{"compound": "CHNCH adsorbed on Al/Co-terminated CoAl(110)", "method": "rev-vdW-DF2", "adsorbate net charge from Bader charge analysis [e]": -1.72, "Δφ on adsorption at 0.91 nm² per adsorbate [eV]": -0.33, "highest harmonic wavenumber of the adsorbate [cm⁻¹]": 3006}
{"compound": "bare Mo(110) surface", "system": "bis(acetylacetonato)dioxomolybdenum adsorbed on a full inhibitor layer of butanethiol (bound by BuSH → C4H9S* + ½ H2; 5.9 per nm²), less one molecule per cell,, 1.54 nm² supercell", "method": "transition-state theory on optB88-vdW//r2SCAN+rVV10", "remark": "not checked against measurements; with estimated vibrations", "molecular desorption activation energy from the local Arrhenius slope at 250 °C [eV]": 0.88, "decadic logarithm of the molecular desorption rate constant in s⁻¹ at 150 °C": 8.1, "decadic logarithm of the molecular desorption rate constant in s⁻¹ at 250 °C": 10.1, "decadic logarithm of the molecular desorption rate constant in s⁻¹ at 350 °C": 11.4}
{"compound": "isolated neutral In–La atom pair", "system": "head-on impact, CM-frame energies, lowest electronic state obtained", "method": "scalar-relativistic MP2", "remark": "not checked against measurements", "closest-approach distance at 1000 eV [Å]": 0.737, "closest-approach distance at 3000 eV [Å]": 0.532}
{"compound": "gallium(III) nitride (GaN)", "system": "defect pair of a vacant Ga site and a substitutional Fe impurity at the Ga site, charge -3, spin 5/2, about C1 symmetry, nucleus: Ga with 4 N at 1.85 to 1.99 Å, 3.14 Å from the atom with the most spin", "method": "DD-PBE0 on HSE06 geometries", "⁶⁹Ga nuclear quadrupole coupling eQV_zz/h [MHz]": -26.3, "∫(ρ↑ − ρ↓) dV over the atom's Voronoi cell [electrons]": 0.023}
{"compound": "Ru(0001) with 8.9 F per nm² on its terrace", "system": "etch step *RuF4 + *F → RuF5(g) (the Ru is an adatom, and takes F from the terrace), 1.01 nm² cell", "method": "rev-vdW-DF2//r2SCAN+rVV10", "remark": "not checked against measurements; its electronic state is in doubt; the open-shell product is less sure", "E_des (from the most stable adsorbed form found) [eV]": 3.29}
{"compound": "gaseous CaF⁺", "system": "singlet, cation of: calcium monofluoride", "method": "ωB97X-D3(BJ)", "E_ZPE [eV]": 0.042, "harmonic frequency ωe [cm⁻¹]": 684}
{"compound": "reaction Mo(CH3C(CH2)(CH3)N)((CH3)3CN)(N(CH3)2)2* → Mo((CH3)3CN)(N(CH3)2)2* + CH3C(CH2)(CH3)N* on Si-terminated tetragonal MoSi2(112)", "method": "harmonic transition-state theory on r2SCAN+rVV10//rev-vdW-DF2", "remark": "the same calculation in rev-vdW-DF2 missed its lab check on barriers; the barrier may be far too high, as the path may not begin at the reactant's lowest pose", "log10(kf/s⁻¹) at 200 °C": -4.0, "log10(kf/s⁻¹) at 300 °C": -1.2, "log10(kf/s⁻¹) at 400 °C": 0.8}
{"compound": "Ta₃Be₂", "space_group": "P4/mbm", "system": "relaxed using the r2SCAN functional", "method": "r²SCAN", "product of bulk resistivity and electron mean free path for current along a, with constant mean free path [×10⁻¹⁶ Ω m²]": 11.7, "product of bulk resistivity and electron mean free path for current along c, with constant mean free path [×10⁻¹⁶ Ω m²]": 6.92, "ρ×λ figure of merit (constant mean free path, from the isotropic average of the conductivity tensor) [×10⁻¹⁶ Ω m²]": 9.50}
{"compound": "bare monoclinic HfO2(001)", "system": "O atom (bonded to H and C, and to Hf of the surface; donating an H bond to O) of intact adsorbed acetylacetone (enol), coverage 0.95 per nm²", "method": "r2SCAN ΔSCF on r2SCAN+rVV10 geometries", "remark": "its lab check passed, but had no case like this; the surface is metastable, as it has a lower form; at best metastable, as a reacted form is lower; a bond of the surface opens", "O 1s XPS binding energy referred to the vacuum level of the surface before adsorption and calibrated to a single measured peak [eV]": 538.46, "O 1s relative binding energy (substrate line set to zero) [eV]": 2.41, "initial-state part of BE(O 1s) − BE(substrate O 1s) [eV]": 1.27, "final-state contribution to the O 1s core-level shift relative to the substrate peak [eV]": 1.14}
{"compound": "InGaZnO₄ in the amorphous phase", "system": "O atom (bonded to 1 In and 2 Zn; 2.91 Å from the defect) at an O vacancy (charge 0; the missing O was bonded to 1 In, 1 Ga and 1 Zn; nearest metals In at 1.6 Å, Ga at 1.7 Å, Zn at 2.2 Å, Zn at 3.0 Å and Ga at 3.6 Å)", "method": "r²SCAN", "remark": "not checked against measurements; a learned potential made the glass; with the core hole its sign may differ", "initial-state O 1s core-level shift (CLS) from the mean O binding energy in the defect-free film [eV]": -0.20, "ΔEB(O 1s, initial state) with respect to the same site in the defect-free cell [eV]": 0.12}
{"compound": "P42/nmc-phase ZrO₂ with 12.5% Al and 6.25% Ti cation substitution, compensated by vacancies on 3.12% of the O sites", "system": "zero external stress, random alloy modelled by one Zr₂₆Al₄Ti₂O₆₂ SQS", "method": "r2SCAN+rVV10", "remark": "this method missed its lab check; the tetragonal cell is distorted, and is tetragonal only on average", "mean strain-clamped static permittivity, electronic plus ionic": 32.3, "ε_min^S (static, smallest principal value)": 20.1, "median principal value of the static relative permittivity tensor, constant strain": 36.9, "largest principal static εr at constant strain": 39.7}
{"compound": "In-Ga-Zn oxide (amorphous, 1:1:2 metal atomic ratio)", "system": "O atom (neighbours Zn at 1.92 Å (which has 4 O), In at 2.13 Å (5 O), Ga at 2.16 Å (4 O), In at 2.21 Å (6 O); 2.45 Å from the defect) at an O vacancy (charge 0; the missing O was bonded to 2 Ga and 1 Zn; nearest metals Ga at 1.6 Å, Ga at 1.6 Å, Zn at 2.4 Å, Zn at 3.2 Å and Zn at 3.6 Å)", "method": "r²SCAN", "remark": "such values missed their lab check; a learned potential made the glass", "C_Q (e²qQ/h) of ¹⁷O [MHz]": -2.73, "electric-field-gradient (EFG) asymmetry η": 0.32}